Simulation summary

Task: estimate the DFT-r2SCAN result for tetragonal intermetallic Sc4TiGa5 (P4/mmm, #123).
Answer: distance between the nearest titanium and gallium atoms 2.75 angstrom and distance between the nearest scandium and gallium atoms 2.89 angstrom

Q: What does DFT-r2SCAN give for orthorhombic intermetallic Pd5Bi (Cmmm, #65)?
A: The distance between nearest palladium atoms is 2.77 angstrom and the distance between the nearest palladium and bismuth atoms is 2.83 angstrom.

Task: estimate the DFT-r2SCAN result for RbNa6Hg4 (P-6m2).
Answer: distance between the nearest sodium and mercury atoms 3.05 angstrom, distance between nearest mercury atoms 3.17 angstrom and distance between the nearest rubidium and sodium atoms 3.99 angstrom

Task: estimate the DFT-r2SCAN result for tetragonal intermetallic Ta4Cr3Mn (P4/mmm, #123).
Answer: distance between the nearest tantalum and manganese atoms 2.65 angstrom and distance between the nearest tantalum and chromium atoms 2.67 angstrom

Q: What does r2SCAN+rVV10 give for monoclinic C8H16N6S2 (C2/c, #15)?
A: The distance between the nearest hydrogen and nitrogen atoms is 1.02 angstrom, the distance between the nearest carbon and hydrogen atoms is 1.09 angstrom, the distance between the nearest carbon and nitrogen atoms is 1.31 angstrom and the distance between the nearest carbon and sulfur atoms is 1.67 angstrom.

Q: What does DFT-r2SCAN give for Ir2In3 (Immm)?
A: The distance between nearest iridium atoms is 2.59 angstrom and the distance between the nearest iridium and indium atoms is 2.65 angstrom.

Q: What does DFT-r2SCAN give for hexagonal lithium chromium sulfide Li8CrS6 (P63cm, #185)?
A: The distance between the nearest chromium and sulfur atoms is 2.17 angstrom and the distance between the nearest lithium and sulfur atoms is 2.42 angstrom.

Task: estimate the DFT-r2SCAN result for orthorhombic intermetallic La2RhCu3 (Pmm2, #25).
Answer: distance between nearest copper atoms 2.42 angstrom, distance between the nearest rhodium and copper atoms 2.51 angstrom, distance between the nearest lanthanum and copper atoms 3.09 angstrom and distance between the nearest lanthanum and rhodium atoms 3.11 angstrom

Q: What does DFT-r2SCAN give for tetragonal intermetallic Y4Mg3Ga (P4/mmm, #123)?
A: The distance between the nearest yttrium and gallium atoms is 3.13 angstrom and the distance between the nearest yttrium and magnesium atoms is 3.26 angstrom.

Q: What does DFT-r2SCAN give for cubic intermetallic TaFe4Ag (F-43m, #216)?
A: The distance between nearest iron atoms is 2.40 angstrom, the distance between the nearest tantalum and iron atoms is 2.84 angstrom and the distance between the nearest iron and silver atoms is 2.85 angstrom.

Task: estimate the DFT-r2SCAN result for K2LaNb6Cl18 (R-3).
Answer: distance between the nearest niobium and chlorine atoms 2.46 angstrom, distance between the nearest lanthanum and chlorine atoms 2.81 angstrom and distance between the nearest potassium and chlorine atoms 3.43 angstrom

Q: What does DFT-r2SCAN give for HfTa14Nb (Cmmm)?
A: The distance between nearest tantalum atoms is 2.81 angstrom, the distance between the nearest hafnium and tantalum atoms is 2.87 angstrom and the distance between the nearest tantalum and niobium atoms is 2.87 angstrom.

Q: What does DFT-r2SCAN give for rhombohedral intermetallic Sc3MgIr4 (R-3m, #166)?
A: The distance between the nearest scandium and iridium atoms is 2.70 angstrom and the distance between the nearest magnesium and iridium atoms is 2.76 angstrom.

Q: What does DFT-r2SCAN give for triclinic PdGe12Si16P3 (P1, #1)?
A: The distance between the nearest palladium and phosphorus atoms is 2.27 angstrom, the distance between the nearest silicon and phosphorus atoms is 2.27 angstrom, the distance between nearest phosphorus atoms is 2.29 angstrom, the distance between the nearest palladium and silicon atoms is 2.32 angstrom, the distance between nearest silicon atoms is 2.33 angstrom and the distance between the nearest germanium and phosphorus atoms is 2.34 angstrom.

Task: estimate the DFT-r2SCAN result for orthorhombic BiCd2O2(AsO4) (Cmc21, #36).
Answer: distance between the nearest arsenic and oxygen atoms 1.69 angstrom, distance between the nearest bismuth and oxygen atoms 2.20 angstrom and distance between the nearest cadmium and oxygen atoms 2.23 angstrom

Q: What does DFT-r2SCAN give for tetragonal intermetallic Sc3Pt2Ga (P4/mmm, #123)?
A: The distance between the nearest scandium and platinum atoms is 2.82 angstrom and the distance between the nearest scandium and gallium atoms is 2.89 angstrom.